First-principles data

beta-Ga2O3 (space group C2/m), S on O's site, charge +3, spin 1/2, on the O site with 3 Ga at a mean 1.91 Å, about C1 symmetry, nucleus: Ga with 5 O at 1.89 to 2.03 Å and 1 S at 2.51 Å, 2.51 Å from the atom with the most spin
functional: r2SCAN on HSE06 geometries
remark: this charge is never the stable one; the sign means little, as η is near 1
⁶⁹Ga quadrupole coupling constant: -10.0 MHz

wurtzite GaN (space group P6₃mc), arsenic-manganese pair (As_N–Mn_Ga), charge -1, spin 5/2, about C3v symmetry, nucleus: Ga with 3 N at 1.94 to 1.95 Å and 1 As at 2.25 Å, 3.84 Å from the atom with the most spin, mean of 3 alike
functional: HSE06
⁶⁹Ga quadrupole coupling constant: -4.76 MHz
electric field gradient asymmetry parameter: 0.29
spin density integrated over the atom's Voronoi cell: 0.015 electrons
l = 0 projected spin population in the atom's PAW sphere: 0.003 electrons
spin-up minus spin-down p occupation in the atom's PAW sphere: 0.005 electrons
d-orbital spin population in the atom's PAW sphere: 0.002 electrons